Simulation summary

With HSE, we obtain for a neutral missing Cu atom (v_Cu) in Pd3Au4Cu (C2/m) (32-atom cell, from the pure elements) (remark: doubtful: it includes the strain energy of another functional's geometry) a formation energy of 1.23 eV.
With HSE, we obtain for a neutral Sb-on-In antisite (Sb_In) (site 3 of 5) in In5Ga2As2Sb5 (R3m) (42-atom cell, from the pure elements) (remark: doubtful: it includes the strain energy of another functional's geometry) a formation energy of 1.80 eV.
Calculations on a neutral missing Pb atom (v_Pb) (5-fold site) in ordered PbZr0.5Ti0.5O3 (Cm) (40-atom cell, from the pure elements) with GGA-PBEsol yield a formation energy of 4.22 eV.
With MACE-MPA-0 (machine-learned potential), we obtain for a neutral missing Se atom (v_Se) (site 1 of 2) in Cd5ZnS2Se4 (P31m) (36-atom cell, from the pure elements) a formation energy of 2.70 eV.
With MS-PBEl, we obtain for a neutral Ge-on-Zn antisite (site 3 of 3) in Ir6Zn5Ge (Cmmm) (36-atom cell, from the pure elements) (remark: doubtful: it includes the strain energy of another functional's geometry) a formation energy of -0.91 eV.
With LDA, we obtain for a neutral missing Te atom (v_Te) (site 3 of 4) in InBi4Te7 (P-3m1) (36-atom cell, from the pure elements) (remark: doubtful: it includes the strain energy of another functional's geometry) a formation energy of 1.74 eV.
With HSE, we obtain for a neutral Fe-on-Pd antisite (Fe_Pd) (next to 4 Fe and 8 Pd) in FePd7 (I4/mmm) (32-atom cell, Fe-rich) (remark: doubtful: it includes the strain energy of another functional's geometry) a formation energy of -1.09 eV.
Calculations on neutral Ar in an interstitial position (Ar_i) in SrPt3P (C2/m) (30-atom cell, from the pure elements) with HSE (remark: doubtful: it includes the strain energy of another functional's geometry) yield a formation energy of 4.94 eV.
Calculations on neutral Li in an interstitial position (Li_i) in ordered HfSSe0.5Te0.5 (P1) (24-atom cell, from the pure elements) with rVV10 (remark: doubtful: it relaxed to a cell whose proportions differ from the given one's by over 8%) yield a formation energy of -1.40 eV.
Calculations on a neutral C interstitial in Mg2Rh2Si (P4/mbm) (40-atom cell, from the pure elements) with optB88-vdW (remark: doubtful: it includes the strain energy of another functional's geometry) yield a formation energy of 1.48 eV.
With SevenNet-0+D3(BJ) (machine-learned potential), we obtain for a neutral missing Cs atom (v_Cs) in ordered Cs0.5K0.5O (C2/c) (32-atom cell, from the pure elements) (remark: doubtful: the cell's symmetry or starting geometry may have kept it from a lower structure) a formation energy of 1.48 eV.
Calculations on a neutral missing S atom (v_S) (site 2 of 4) in Pb2CdSnS4 (Pmm2) (32-atom cell, from the pure elements) with mBEEF (remark: doubtful: it includes the strain energy of another functional's geometry) yield a formation energy of 2.31 eV.
With r²SCAN, we obtain for a neutral missing In atom (v_In) (next to 1 As and 3 P) in In2Ga5P2As5 (Cm) (42-atom cell, from the pure elements) a formation energy of 4.38 eV.
Calculations on a neutral Ga vacancy in InGaAs2 (P-4m2) (32-atom cell, from the pure elements) with GGA-PBEsol yield a formation energy of 3.08 eV.
Calculations on a neutral La-on-In antisite in LaRhIn (P31m) (27-atom cell, from the pure elements) with r²SCAN yield a formation energy of 0.46 eV.
With HSE, we obtain for a neutral missing Ni atom (v_Ni) (site 1 of 2) in D022 MoNi3 (36-atom cell, Mo-rich) (remark: doubtful: it includes the strain energy of another functional's geometry) a formation energy of 1.78 eV.